Computed values

ordered SrMo0.5W0.5O4 (I-4m2) by rSCAN (remark: doubtful: it includes the strain energy of another functional's geometry) -> E_f -2.81 eV/atom
ordered Ga0.25Al0.75As0.75Sb0.25 (Amm2), Be replacing Al (Be_{Al}) (next to 2 As and 2 Sb), 1 of 12 replaced by BEEF-vdW (remark: doubtful: it includes the strain energy of another functional's geometry) -> substitution energy 0.82 eV
ordered BeGeP1.5Sb0.5 (C2) by DFT (r2SCAN) -> V/N 19.2 Å³/atom
HgZnSTe (I212121), neutral Zn vacancy, 32-atom cell by hybrid DFT (HSE06) -> computed max. energy gap near EF 1.386 eV, computed energy gap between occupied and unoccupied states 1.386 eV
Cu8Si (I4/mmm), (100) slab, 15.0 Å slab by DFT (r2SCAN) -> γ_surf 1.70 J/m^2
TaMoN (P4/nmm), Zr replacing Ta (Zr_{Ta}), 1 of 8 replaced by hybrid DFT (HSE06) -> substitution energy -1.26 eV
Mn3Co (P6_3/mmc), Mo replacing Mn (Mo_{Mn}), 1 of 18 replaced by DFT (PBEsol) -> electronic DOS in a window of about ±0.4 eV centered on the Fermi energy 1.137 states/eV per atom
ordered Cd0.5Zn0.5Se0.875Te0.125 (Pm), Au replacing Zn (Au_{Zn}) (site 4 of 4), 1 of 8 replaced by AK13 -> cell spin magnetic moment 0.999 μB, max. atomic spin moment ms 0.231 μB